DFT results

* clean (10-10)-oriented GaN surface, Cl atom (in CH3AlCl; bonded to Al, and to Ga of the surface) of reacted AlMe2Cl (split into CH3AlCl (on Ga and N) and CH3 (on Ga)), coverage 1.01 per nm²: r2SCAN+rVV10 (remark: other products may be lower) bonded Cl–Al distance 2.30 Å, r(Cl_ads–Ga_surf) 2.47 Å, perpendicular height above the outermost heavy atom of the adsorbate-free substrate 2.0 Å